DFT results

* Si substituting for C close to the interface between SiO2 and 4H-SiC(11-20), on the 4H-SiC side, 0.5 Å from interface 1, site with 4 Si nearest neighbors: TASK (remark: one site in one model; shallow levels aren't counted; includes a wider rearrangement of the stack; involves a charge that breaks a bond of the interface's own) thermodynamically stable charge state with E_F at the 4H-SiC valence band maximum 1 e, thermodynamically stable charge state with the Fermi level at the 4H-SiC CBM -2 e